Calculated properties

- InGaZnO4 in the amorphous phase, Ga atom (bonded to 4 O; 2.99 Å from the defect) at interstitial H (charge +1; as a hydroxyl; nearest metals Ga at 2.4 Å, Zn at 2.5 Å, Zn at 2.7 Å, Zn at 2.8 Å and Ga at 2.9 Å): LAK on r2SCAN geometries (remark: such values missed their lab check; a learned potential made the glass; includes a lasting rearrangement of the glass) gallium-71 quadrupolar coupling C_Q 22.2 MHz